First-principles data

La2PdPtSi2 (space group Pc); AM05 (remark: doubtful: it includes the strain energy of another functional's geometry); heat of formation -1.02 eV per atom
orthorhombic Ca4MgS4Te (space group Immm); DFT-PBEsol; heat of formation -1.88 eV per atom
tetragonal GeSn4Te5 (space group I4); PET-OMAD-S (machine-learned potential); heat of formation -0.25 eV per atom
monoclinic CoFe3Ti12 (space group C2/m); DFT (r2SCAN); heat of formation -0.09 eV per atom
Mo2VSe6 (space group Cm), sheet, 1 layer; BEEF-vdW (remark: doubtful: it includes the strain energy of another functional's geometry); heat of formation -0.58 eV per atom
monoclinic Hf2S9SeSn3 (space group Cm), 2D slab, 1-layer slab; PET-MAD-S 1.6+D3(BJ) (machine-learned potential); heat of formation -1.00 eV per atom
trigonal O2PbS2SrZn2 (space group P3m1), 2D slab, 1-layer slab; r2SCAN+rVV10; heat of formation -1.40 eV per atom
rhombohedral NaO6TaTi2 (space group R-3); RPA@r2SCAN (remark: doubtful: it includes the strain energy of another functional's geometry); heat of formation -2.79 eV per atom
BaV2F12 (space group P1), sheet, 1 layer; vdW-DF (remark: doubtful: it includes the strain energy of another functional's geometry); heat of formation -3.19 eV per atom
tetragonal Si2TaZr2 (space group P4/mbm); BEEF-vdW; heat of formation -0.83 eV per atom
monoclinic Cs2Se2SnTe2Zn (space group C2); hybrid DFT (HSE06); heat of formation -0.84 eV per atom
hexagonal Co5Fe (space group P-62m); hybrid DFT (HSE06) (remark: doubtful: it includes the strain energy of another functional's geometry); heat of formation 0.09 eV per atom